DFT results

## SiO2 on the polar faces of 4H-SiC, Si atom (bonded to 3 O at 1.62 to 1.65 Å; 1.4 Å from the defect's centre; 3.1 Å into the amorphous SiO2 from the interface at the C face (000-1) of 4H-SiC) at an O vacancy (charge 0; 3.8 Å into the amorphous SiO2 from the interface at the C face (000-1) of 4H-SiC) in a stack
PBEsol ΔSCF on HSE06 geometries results
remark: atoms' shifts narrowly missed their lab check; one small model of the interface; the frozen core made Si's shifts 12% too large in test molecules; includes this model's interface dipole
EB(Si 2p) − ⟨EB⟩(Si 2p inside defect-free 4H-SiC): 1.75 eV
Si 2p ΔBE (initial-state part, ref. mean BE inside 4H-SiC without the defect): 1.01 eV
core-hole relaxation contribution to the Si 2p chemical shift vs. the defect-free 4H-SiC interior average: 0.74 eV